At the HISS level, O at an interstitial site in a-InGaZnO4 (at a site where it rests at charge 0 as a peroxide ion, with O bonded to Ga at 1.91 Å, Ga at 2.08 Å, and O bonded to Zn at 2.00 Å, In at 2.17 Å, Fermi level at the conduction band minimum, against ½O2) (remark: a learned potential made the glass; not checked against measurements, and a related check on crystals missed; one site in one model; includes a lasting rearrangement of the glass) shows an energy required to form the defect in charge state -2 of -1.82 eV.
According to RPBE//rev-vdW-DF2, CHNH adsorbed on Si-terminated NiSi2(111) (remark: the same calculation in rev-vdW-DF2 missed its lab check) has a formation energy referenced to gas-phase CH4, NH3 and H2 of 2.39 eV.
According to HISS, interstitial O in amorphous In-Ga-Zn oxide (In:Ga:Zn = 5:1:6) (at a site where it rests at charge 0 as a peroxide ion, with O bonded to Zn at 2.04 Å, In at 2.22 Å, and O bonded to In at 2.36 Å, In at 2.44 Å, In at 2.47 Å, Fermi level at the conduction band minimum, against ½O2) (remark: a learned potential made the glass; not checked against measurements, and a related check on crystals missed; one site in one model; includes a lasting rearrangement of the glass) has an energy required to form the defect in charge state -2 of -1.58 eV.
At the optB88-vdW//rev-vdW-DF2 level, hydrogen adatom on CO-precovered iridium (111) (5.8 × 10¹⁴ CO per cm²) (surface cell area 1.03 nm²) (remark: the same calculation in rev-vdW-DF2 missed its lab check on clean surfaces) shows an E_form (ref. H2(g)) of -0.38 eV and an E_ads − E_ads(clean surface), positive if weaker of 0.09 eV.
According to rev-vdW-DF2, Rh(CH2CCH2)/RhSi(011) (MnP-type, Si-terminated, axes b < a < c) (remark: this method missed its lab check) has a formation energy relative to Rh(s), CH4(g) and H2(g) of 3.05 eV.
According to HSE06 (relaxed in HSE06), chlorine substituting for oxygen in amorphous indium gallium zinc oxide (In:Ga:Zn = 1:1:2) (mean over sites, Fermi level at the conduction band minimum, against ½Cl2 and ½O2) (remark: a learned potential made the glass; not checked against measurements; some of its traps are shallow in r2SCAN, and may ionise in a larger cell) has an energy required to form the defect in charge state -1 of 3.17 eV.
According to r2SCAN+rVV10//rev-vdW-DF2, N/Ti-terminated TiN(100) with adsorbed CH3CCH2 (remark: the same calculation in rev-vdW-DF2 missed its lab check) has a ΔEf [CH4(g)/H2(g) reference] of 3.27 eV.
At the rev-vdW-DF2 level, Ti(CH3)Cl2/C54-TiSi2(111) (Si-terminated) (remark: this method missed its lab check; a pose that displaces a surface atom is lower) shows an E_f (vs. Ti(s), CH4(g), HCl(g), H2(g)) of -2.79 eV.
According to RPBE//rev-vdW-DF2, Al(CH3CH(CH2)CH3)3Br adsorbed on the Al-terminated Al3Ta(110) surface (remark: the same calculation in rev-vdW-DF2 missed its lab check) has an E_f (vs. Al(s), HBr(g), CH4(g), H2(g)) of 8.42 eV.
According to HISS, chlorine substituting for oxygen in amorphous indium gallium zinc oxide (In:Ga:Zn = 2:3:1) (Fermi level at Ec, reference states 1/2 Cl2 and 1/2 O2, first shell of the O site before defect formation: Ga 1.86 Å, Zn 2.05 Å, In 2.10 Å, In 2.30 Å) (remark: a learned potential made the glass; not checked against measurements; one site in one model) has an energy required to form the defect in charge state +1 of 2.91 eV.
At the rev-vdW-DF2 level, Ru(10-15) with adsorbed cyclo-SiSiSi (remark: this method missed its lab check; an adsorbate's atoms are at most weakly bonded to each other) shows a ΔEf [SiH4(g)/H2(g) reference] of -5.57 eV.
According to RPBE//rev-vdW-DF2, Co(NO) on Co/Si-terminated CoSi(100) with 15.4 preadsorbed Si atoms per nm² (surface cell area 1.17 nm²) (remark: the same calculation in rev-vdW-DF2 missed its lab check on clean surfaces; the surface itself rearranges) has an E_f (vs. Co(s), NH3(g), H2O(g), H2(g)) of 1.75 eV and an E_ads − E_ads(clean surface), positive if weaker of -0.86 eV.